RPBE on r2SCAN geometries run on clean Ge(100)-p(2×2) buckled-dimer surface after addition of 12.5 F atoms per nm², recoil ejection of GeF from the surface, outward-normal kick to the whole GeF group, 2 Ge-Ge and 2 Ge-F bonds to the surface, Ge 1.73 Å below the highest atom, 1.28 nm² cell, 0 K (remark: the same calculation in r2SCAN missed its lab check on differences between elements' cohesive energies) finished: single-point removal energy of neutral GeF with no geometry optimization = 3.80 eV
r2SCAN+rVV10 on r2SCAN geometries run on fluorinated monoclinic HfO2(001) with 7.6 bridging F per nm², recoil ejection of Hf from the surface, kick 50° from the outward normal at a random open azimuth to the Hf atom, which has 4 Hf-O and 2 Hf-F bonds to the surface and lies 1.13 Å below the highest atom, 1.06 nm² cell at 0 K (remark: not checked against measurements) finished: frozen-geometry removal energy E_rem of neutral Hf = 25.73 eV